DFT results

[r²SCAN+rVV10 with HSE06 band edges] tetragonal molybdenum disilicide (110)/trigonal praseodymium oxysulfide (0001) (remark: this method failed a lab check: a barrier's change between two metals on one substrate; 4f levels left out): Ec − EF at the interface = 1.11 eV, EF − Ev at the interface = 2.77 eV
[r²SCAN with HSE06 band edges] Au on Ga2AsP(001) (remark: this method failed a lab check: a barrier's change between two contacts on one III–V crystal; this method failed a lab check: a barrier's change between two nitrides or other such compounds on Si or Ge): Ec − EF at the interface = 1.20 eV, EF − Ev at the interface = 0.612 eV
[r²SCAN+rVV10 with HSE06 band edges] fcc gold(100)/orthorhombic zinc orthostannate (010) [spinel (110)] (remark: this method failed a lab check: a barrier's change between two metals on one substrate): Ec − EF at the interface = 0.868 eV, EF − Ev at the interface = 1.95 eV
[r²SCAN+rVV10 with HSE06 band edges] zinc(0001)/tetragonal zirconia-structured hafnium oxide (001) interface: Ec − EF at the interface = 1.28 eV
[r²SCAN with HSE06 band edges] nickel monosilicide contact on silicon(110) (remark: this method failed a lab check: a barrier's change on adding atoms): Ec − EF at the interface = 0.502 eV, EF − Ev at the interface = 0.617 eV [experiment: NiSi on Si: Schottky barrier for electrons 0.66 eV (n-type), Schottky barrier for holes 0.39 eV (p-type)]
[r²SCAN+rVV10 with HSE06 band edges] orthorhombic chromium monoboride (010)/tetragonal Sr3Ti2O7(001) (remark: this method failed a lab check: a barrier's change between two metals on one substrate): Ec − EF at the interface = 0.267 eV, EF − Ev at the interface = 3.19 eV
[r²SCAN+rVV10 with HSE06 band edges] tetragonal tantalum arsenide (001)/monoclinic zinc diarsenide (100) (remark: this method failed a lab check: a barrier's change between two metals on one substrate): Ec − EF at the interface = 0.832 eV, EF − Ev at the interface = 0.0477 eV
[r²SCAN with HSE06 band edges] strontium contact on SiGe(110): Ec − EF at the interface = 0.674 eV, EF − Ev at the interface = 0.360 eV
[r²SCAN+rVV10 with HSE06 band edges] molybdenum ditelluride monolayer supported on tantalum carbide (100) (remark: this method failed a lab check: a barrier's change between two contacts, against spectra): Ec − EF at the interface = 0.258 eV, EF − Ev at the interface = 1.12 eV
[r²SCAN with HSE06 band edges] yttrium arsenide contact on InGaAs2(001) (remark: this method failed a lab check: a barrier's change between two contacts on one III–V crystal; this method failed a lab check: a barrier's change between two nitrides or other such compounds on Si or Ge): Ec − EF at the interface = 0.100 eV, EF − Ev at the interface = 0.419 eV
[r²SCAN+rVV10 with HSE06 band edges] Pm-3m BaMoO3(110) on F-43m InP(110) (remark: this method failed a lab check: a barrier's change between two metals on one substrate): Ec − EF at the interface = -0.0612 eV, EF − Ev at the interface = 1.44 eV
[r²SCAN+rVV10 with HSE06 band edges] α-Ti3AlC2(0001)/orthorhombic zinc germanium nitride (120), fit 2 (remark: this method failed a lab check: a barrier's change between two metals on one substrate): Ec − EF at the interface = 0.665 eV, EF − Ev at the interface = 2.60 eV
[r²SCAN+rVV10 with HSE06 band edges] Pm-3m AuZn(110) on R-3m CdCN2(01-12) (remark: this method failed a lab check: a barrier's change between two metals on one substrate): Ec − EF at the interface = 2.16 eV, EF − Ev at the interface = 1.44 eV
[r²SCAN+rVV10 with HSE06 band edges] cubic titanium nitride (100)/tetragonal Sm2O2Te(103) (remark: this method failed a lab check: a barrier's change between two metals on one substrate; 4f levels left out): Ec − EF at the interface = 0.505 eV, EF − Ev at the interface = 1.52 eV
[r²SCAN+rVV10 with HSE06 band edges] δ-NbN(100)/rhombohedral barium titanate (11-20) (remark: this method failed a lab check: a barrier's change between two metals on one substrate): Ec − EF at the interface = 0.206 eV, EF − Ev at the interface = 3.46 eV
[r²SCAN+rVV10 with HSE06 band edges] fcc silver(111)/hexagonal potassium phosphide (0001) (remark: this method failed a lab check: a barrier's change between two metals on one substrate): Ec − EF at the interface = -0.150 eV, EF − Ev at the interface = 1.02 eV